formula; space group; functional; result
Tl2ZrO3; P2_1/m; DFT (r2SCAN); vertical energy spacing from the valence band edge to the next band below 0.81 eV
K9Y3Si12O32F2; P-1; DFT (r2SCAN); bulk modulus K 59 GPa
BaSb2F12; P-1; the study of doping limits (r2SCAN+rVV10, against HSE06's band edges); n-type doping limit below the CBM 1.26 eV
KNa2CuO2; I4mm; an optimally tuned hybrid with spin-orbit coupling; calculated energy gap 4.4 eV